Formula	Functional	Remark	Site-to-site standard deviation of the +2/0 thermodynamic transition level [eV]	Site-to-site standard deviation of the +2/0 thermodynamic transition level, allowing any energy-lowering hop in each charge state [eV]
an O vacancy holding two H in amorphous InGaZnO4 of low density (5.53 g/cm³)	r2SCAN	a learned potential made the glass; not checked against measurements; the RPA puts such levels lower in energy	0.17	0.18